Computed values

Task: estimate the DFT (r2SCAN) result for RhCa3Sr (P-1, #2).
Answer: N(E_F) 0.62 per eV per atom

Task: estimate the DFT (r2SCAN) result for DyAgSn (P63mc).
Answer: N(E_F) 0.12 per eV per atom

Task: estimate the DFT (r2SCAN) result for Ni6LaGe4 (P-6m2, #187).
Answer: N(E_F) 0.59 per eV per atom

Task: estimate the r2SCAN+rVV10 result for TiBa3As3 (Cmce, #64).
Answer: N(E_F) 0.37 per eV per atom

Task: estimate the DFT (r2SCAN) result for IrNiFe2 (Pmmm, #47).
Answer: N(E_F) 0.70 per eV per atom

Task: estimate the DFT (r2SCAN) result for Zn3Cu2Sr2 (C2/m, #12).
Answer: N(E_F) 0.50 per eV per atom

Task: estimate the DFT (r2SCAN) result for Ga5Ir4Co (P4/mmm, #123).
Answer: N(E_F) 0.19 per eV per atom

Task: estimate the DFT (r2SCAN) result for YNi3Cu2 (P6/mmm).
Answer: N(E_F) 0.65 per eV per atom